Simulation summary

Crystal  Symmetry  System  Theory  Remark  Net moment [μB/atom]
MnAu2Ga intermetallic  Fm-3m, No. 225  +2.4% [110] uniaxial strain, lateral dimensions fixed  DFT (LDA)  -  0.98
SrCr2Sb2 (strontium chromium antimonide)  P-3m1, No. 164  -  HSE12s  -  1.60
NiWO4  P2/c  +1.5% biaxial strain in the (010) plane, other dimensions held  SCAN+rVV10  not the ground state  0.33
TiCoGe (titanium cobalt germanide)  P-62m, No. 189  -2.4% strain applied along the [11-20] axis  r2SCAN+rVV10  -  0.16
CuNiH3 (copper nickel hydride)  Pm-3m, No. 221  lattice parameters set to LiNiH3 values  DFT-PBEsol  -  0.00
WMnCrAl intermetallic  F-43m, No. 216  -  AM05+SOC  -  0.49
FeAlO4 (iron aluminum oxide)  P2_1/c, No. 14  -  DFT-r2SCAN  not the ground state  0.50
Eu2FeH6 (europium iron hydride)  Fm-3m, No. 225  ε_biax = +0.5% in the (001) plane  DFT-PBEsol  -  1.56